Computed values

calcium iodide (space group R-3m), iodine-site selenium (Se_I), 1 in 24 | BEEF-vdW (remark: doubtful: differences from other cells or methods may come from unequal k-meshes, smearings or other settings) | largest spin moment on one atom 0.447 μB
(100)-oriented WCoPt2 surface (space group I4/mmm), 5.7 Å film | BEEF-vdW | largest spin moment on one atom 1.796 μB
Pb2VO4 (space group I4/mmm) | HSE | largest spin moment on one atom 0.860 μB
YFeF6 (space group C2/m) | r²SCAN | largest spin moment on one atom 4.162 μB